With PBE+D3, we obtain for a neutral Ge vacancy (V_Ge) in trigonal GeSi3C4 (P3m1) (32-atom cell, chemical potentials of the pure elements) (remark: doubtful: it includes the strain energy of another functional's geometry) a defect formation energy of 5.82 eV. Calculations on neutral interstitial Li (Li_i) in 2H delafossite copper gallium oxide (32-atom cell, chemical potentials of the pure elements) with PBEsol+D3(BJ) (remark: doubtful: it includes the strain energy of another functional's geometry) yield a defect formation energy of 0.38 eV. With DFT (PBEsol), we obtain for neutral antisite Te on the Pt sublattice (Te_Pt) (next to 3 Pt and 3 Te) in monoclinic Pt2Te3 (C2/m) (30-site supercell, μ_Pt at the Pt-rich limit) (remark: doubtful: it includes the strain energy of another functional's geometry) a defect formation energy of 1.87 eV. Calculations on a neutral In vacancy (V_In) (site 2 of 2) in trigonal In2AlSb3 (P3m1) (24-atom cell, chemical potentials of the pure elements) with DFT (PBEsol) (remark: doubtful) yield a defect formation energy of 2.02 eV. With DFT (PBE), we obtain for a neutral Zn interstitial in MgHg2Zn3S6 (Cm) (24-atom cell, from the pure elements) a defect formation energy of 1.14 eV. Calculations on a neutral Ga vacancy (V_Ga) (6-fold site) in α-Ga4GeO8 (26-atom cell, chemical potentials of the pure elements) with MACE-MPA-0+D3(BJ) (machine-learned potential) yield a defect formation energy of 9.96 eV. Calculations on a neutral O vacancy (V_O) in orthorhombic AuCuO (Cmme) (24-atom cell, chemical potentials of the pure elements) with PBE+D3(BJ) yield a defect formation energy of 0.56 eV. With SevenNet-0 (machine-learned potential), we obtain for a neutral Hf vacancy (V_Hf) in tetragonal hafnium oxide (in-plane strain: +2.25% biaxial, plane: (001), cell size: 24 atoms, μ_Hf at the Hf-rich limit) a defect formation energy of 15.48 eV. Calculations on a neutral Al vacancy (4-fold site) in Al2CS (Cm) (under -1.6% of biaxial strain in the (11-20) plane (on the ordered crystal's own axes), 32-atom cell, from the pure elements) with DFT (PBEsol) yield a defect formation energy of 3.89 eV. With DFT (r2SCAN), we obtain for a neutral O vacancy (V_O) (site 1 of 2) in tetragonal Hf3ZrO8 (I-42m) (24-atom cell, chemical potentials of the pure elements) a defect formation energy of 6.54 eV. Calculations on neutral antisite Sn on the Si sublattice (Sn_Si) (next to 3 Ge and 1 Si) in trigonal Si2GeSn (P3m1) (32-atom cell, chemical potentials of the pure elements) with DFT-LDA yield a defect formation energy of 0.09 eV. Calculations on a neutral Ga vacancy (V_Ga) (site 2 of 2) in rhombohedral InGa2AlO6 (R3) (40-atom cell, chemical potentials of the pure elements) with DFT (PBE) yield a defect formation energy of 8.22 eV. Calculations on a neutral Zr vacancy (V_Zr) in orthorhombic zirconia (ZrO2) (Pbcn) (24-site supercell, μ_Zr at the Zr-rich limit) with DFT (PBE) yield a defect formation energy of 16.77 eV. With DFT (PBEsol), we obtain for a neutral Sb vacancy (V_Sb) (site 5 of 5) in triclinic In2Al3Sb5 (P1) (30-atom cell, chemical potentials of the pure elements) (remark: doubtful: it includes the strain energy of another functional's geometry) a defect formation energy of 3.19 eV. Calculations on a neutral N vacancy (site 3 of 3) in Hf5N5O2 (C2/m) (36-atom cell, from the pure elements) with DFT (PBE) (remark: doubtful) yield a defect formation energy of 3.47 eV. With SevenNet-0 (machine-learned potential), we obtain for a neutral Si-on-Ge antisite (site 3 of 3) in Ge3Si7 (R3m) (30-atom cell, Si-rich) a defect formation energy of -0.02 eV. With PET-MAD-S 1.6 (machine-learned potential), we obtain for a neutral Cd vacancy (site 2 of 2) in MgCd2Hg3Te6 (P3m1) (36-atom cell, from the pure elements) a defect formation energy of 2.55 eV. With SCAN, we obtain for a neutral Ti vacancy (V_Ti) (14-fold site) in hexagonal Ti6GaBSb (P-6) (27-atom cell, chemical potentials of the pure elements) (remark: doubtful: it includes the strain energy of another functional's geometry) a defect formation energy of 3.72 eV. With DFT (PBE), we obtain for neutral antisite Mo on the Nb sublattice (Mo_Nb) in trigonal NbMoCN (P3m1) (36-atom cell, chemical potentials of the pure elements) a defect formation energy of 0.99 eV. Calculations on neutral antisite In on the P sublattice (In_P) (site 3 of 3) in monoclinic In3P2Sb (P2) (24-atom cell, chemical potentials of the pure elements) with DFT (r2SCAN) yield a defect formation energy of 1.68 eV. With MACE-MPA-0+D3(BJ) (machine-learned potential), we obtain for a neutral O interstitial in LiCu3O2 (R-3m) (24-atom cell, from the pure elements) a defect formation energy of -0.31 eV. With DFT (PBEsol), we obtain for a neutral Sc vacancy in YScInN3 (I4mm) (30-atom cell, from the pure elements) (remark: doubtful) a defect formation energy of 8.95 eV. With DFT (PBE), we obtain for a neutral O vacancy (V_O) (next to 1 Si) in tetragonal Zr2GeSiO8 (I-4) (24-atom cell, chemical potentials of the pure elements) (remark: doubtful: it includes the strain energy of another functional's geometry) a defect formation energy of 5.56 eV. Calculations on a neutral Sc vacancy (V_Sc) in trigonal ScAlN2 (P3m1) (36-atom cell, chemical potentials of the pure elements) with PET-OMat-S (machine-learned potential) yield a defect formation energy of 9.71 eV. With DFT (PBE), we obtain for a neutral Cl vacancy (next to 3 Cd) in a sheet of Cd2HgCl6 (27-atom cell, from the pure elements) a defect formation energy of 2.59 eV. With DFT (PBEsol), we obtain for a neutral Ni vacancy (V_Ni) (4-fold site) in Fe2P-type dinickel phosphide (27-site supercell, μ_Ni at the Ni-rich limit) a defect formation energy of 1.03 eV. With optB88-vdW, we obtain for a neutral Se vacancy (site 1 of 3) in W2SSe3 (P3m1) (24-atom cell, from the pure elements) (remark: doubtful: it includes the strain energy of another functional's geometry) a defect formation energy of 2.70 eV. With DFT (PBE), we obtain for a neutral N vacancy (V_N) in cubic germanium nitride (Ge3N4) (I-43d) (28-site supercell, μ_N at the N-rich limit) a defect formation energy of 2.32 eV. Calculations on a neutral La vacancy (V_La) in tetragonal LaAlSi (I4_1md) (30-atom cell, chemical potentials of the pure elements) with DFT (PBE) yield a defect formation energy of 4.12 eV. Calculations on a neutral Ta-on-Sc antisite in Sc2Ta2Al3 (Cmmm) (28-atom cell, from the pure elements) with PET-OMat-S (machine-learned potential) yield a defect formation energy of 0.64 eV. With vdW-DF, we obtain for a neutral Mn vacancy (V_Mn) in tetragonal CsMn2P2 (I4/mmm) (25-atom cell, chemical potentials of the pure elements) (remark: doubtful: it includes the strain energy of another functional's geometry) a defect formation energy of 1.29 eV. Calculations on a neutral W vacancy (V_W) in orthorhombic WMoN2 (Pmm2) (32-atom cell, chemical potentials of the pure elements) with MACE-MPA-0 (machine-learned potential) yield a defect formation energy of 0.08 eV.